DFT results

- [NbOF4(H2O)]⁻(aq), octahedral, singlet: B3LYP-D4/C-PCM with 12 explicit outer waters mean Nb–F bond distance 1.959 Å, average niobium–oxo bond length 1.739 Å, mean niobium–oxygen distance for inner-sphere water ligands 2.341 Å, count of donated hydrogen bonds to outer-sphere water 2, no. of H-bonds accepted from outer H₂O 5